Q: What does DFT-r2SCAN give for the (11-20) surface of CsZnInCl6 [P312] (6.5 Å film)?
A: The electron affinity is 3.62 eV.

Task: estimate the N12 result for a (010) slab of PbCd$_{2}$ZnSe$_{4}$ [Cm, no. 8] (6.4 Å film).
Answer: electron affinity 3.39 eV